r²SCAN+rVV10 predicts that CoCu3Sn4 (space group #164) has a density of states N(E) averaged over approximately EF ± 0.2 eV of 0.385 states/eV per atom. r²SCAN+rVV10 gives C15 TaCo2 (space group #227) a density of states N(E) averaged over approximately EF ± 0.2 eV of 0.777 states/eV per atom, a DOS spin polarization near EF of 25.09 % and a largest single-site spin moment (m_max) of 1.491 μB. DFT (PBEsol) predicts that Nb2RuCo3 (space group #166) has a density of states N(E) averaged over approximately EF ± 0.2 eV of 1.498 states/eV per atom. DFT (PBEsol) predicts that MoW2C (space group #63) has a density of states N(E) averaged over approximately EF ± 0.2 eV of 0.555 states/eV per atom. rev-vdW-DF2 gives Te3Se4 (space group #12) (pressure: 6 GPa) a density of states N(E) averaged over approximately EF ± 0.2 eV of 0.384 states/eV per atom. DFT-LDA gives Sc3Cu2Hg (space group #123) a density of states N(E) averaged over approximately EF ± 0.2 eV of 0.781 states/eV per atom. OFR2 gives CoNi5Al (space group I4mm) a density of states N(E) averaged over approximately EF ± 0.2 eV of 1.137 states/eV per atom, a DOS spin polarization near EF of -65.63 % and a largest single-site spin moment (m_max) of 1.784 μB. optB88-vdW predicts that FePt6Pd (space group #25) (at the lattice parameters of FeCo6Pd) has a density of states N(E) averaged over approximately EF ± 0.2 eV of 1.121 states/eV per atom, a DOS spin polarization near EF of -1.77 % and a largest single-site spin moment (m_max) of 2.502 μB. DFT (PBEsol) gives Pb3Ge5 (space group R3m) (on the lattice of Sn3Ge5) a density of states N(E) averaged over approximately EF ± 0.2 eV of 0.256 states/eV per atom. vdW-DF3-opt2 predicts that Ni3Cu3Ga2 (space group #47) ((010) biaxial strain, ε = +3%) has a density of states N(E) averaged over approximately EF ± 0.2 eV of 0.310 states/eV per atom. sX-LDA predicts that hcp Ru (space group P63/mmc) (-1.6% biaxial strain in the (0001) plane) has a density of states N(E) averaged over approximately EF ± 0.2 eV of 0.638 states/eV per atom and a Fermi-surface average of vF of 9.193 10⁵ m/s. AM05 gives BaMoSe3 (space group Pm-3m) a density of states N(E) averaged over approximately EF ± 0.2 eV of 0.693 states/eV per atom.